Crystal & Symmetry & Functional & Result \\
\hline
CdHgZn$_{2}$S$_{4}$ & P3m1 & Stillinger-Weber (force field) & volume 22.2 Å³ per atom \\
GeSnO4 & F-43m & PBE & computed smallest direct gap 1.832 eV \\
TaTiSi$_{2}$ & Cmmm & PBEsol & density of states within about 0.2 eV of the Fermi level 0.521 states/eV per atom; mean Fermi velocity 4.495 10⁵ m/s \\
pyrochlore Pb2Ta2O7 & Fd-3m & r2SCAN & computed band gap 1.82 eV \\